stannite-type HgCu2SiTe4 by PBEsol => shear modulus μ 23 GPa, elastic modulus (E) 61 GPa
PbSb2Te4 (space group #166) by r2SCAN+rVV10 => shear modulus μ 22 GPa, elastic modulus (E) 54 GPa
CsZn4(BO3)3 (space group P2/c) by r2SCAN => shear modulus μ 27 GPa, elastic modulus (E) 72 GPa
Lu6WBi2 (space group P-62m) by r2SCAN => shear modulus μ 40 GPa, elastic modulus (E) 99 GPa